At the DFT-r2SCAN level, orthorhombic Ba1 Ni1 P2 in Cmcm, No. 63 shows a theoretical bandgap of 0.00 eV.
At the PBEsol+DMFT at 600 K with a fixed double counting level, trigonal Ni2 Te1 in P-3m1, No. 164 (double counting: fixed, kelvin: 600) shows a magnetic-ion PDOS normalized to the total DOS at the poorer DMFT gap edge (0 when the gap is absent or determined by a wide band) of 0.0 %.
According to DFT-r2SCAN, Ti2Ta in P6/mmm has a mass per unit volume of 8.67 g/cm3, a cohesive energy Ec of 5.73 eV per atom and a total DOS at the Fermi energy of 0.76 per eV per atom.
According to DFT-r2SCAN, rhombohedral Al3 Cu1 Sc2 in R-3m, No. 166 has an E_f of -0.52 eV per atom.
According to DFT-r2SCAN, triclinic Nb1 O10 Os1 P2 in P-1, No. 2 has a volume of 12.3 A^3/atom.
According to DFT-HSE06, monoclinic F4 Rb3 Sb1 Se2 in C2, No. 5 has a theoretical bandgap of 2.65 eV.
According to r²SCAN+U, orthorhombic Mn1 O4 V1 in Cmmm, No. 65 has an elastic shear modulus of 132 GPa and a Young's modulus (Y) of 335 GPa.
According to DFT (LDA), thortveitite-type Cr2P2O7 (compare: mixture) has a LDA-calculated energy gap of 0.87 eV.